At the the Boltzmann equation for a metal (r2SCAN, scaled by Ziman's formula, with PBEsol's spin-orbit correction) level, ordered Hf0.5Zr0.5Al3 (#107) (spin-orbit: if heavy) shows a r2SCAN Ziman electron-phonon resistivity at 77 K, SOC-corrected where applicable of 1.10 μΩ cm.
At the the Boltzmann equation for a metal (r2SCAN, scaled by Ziman's formula, with PBEsol's spin-orbit correction) level, ScTe2 (#71) (spin-orbit: if heavy) shows a r2SCAN Ziman electron-phonon resistivity at 77 K, SOC-corrected where applicable of 8.66 μΩ cm.
At the the Boltzmann equation for a metal (r2SCAN, scaled by Ziman's formula, with PBEsol's spin-orbit correction) level, HfTi4InGaC3 (R3m) (spin-orbit: if heavy) shows a r2SCAN Ziman electron-phonon resistivity at 77 K, SOC-corrected where applicable of 1.88 μΩ cm.
At the the Boltzmann equation for a metal (r2SCAN, scaled by Ziman's formula, with PBEsol's spin-orbit correction) level, Sc8Tc4Cu3Au (Pm-3m) (spin-orbit: if heavy) shows a r2SCAN Ziman electron-phonon resistivity at 77 K, SOC-corrected where applicable of 3.61 μΩ cm.